According to PET-OMAD-S+D3(BJ) (machine-learned potential), HfTiBr5Cl3 (P1) (+1.5% biaxial strain in the (001) plane) has a volume of 27.4 Å³/atom.
At the DFT-PBE level, Zr3AlC2 (P63/mmc) (on the lattice of Nb3AlC2) shows a density of electronic states g(E) within roughly 0.4 eV on either side of the Fermi level of 0.378 states/eV per atom.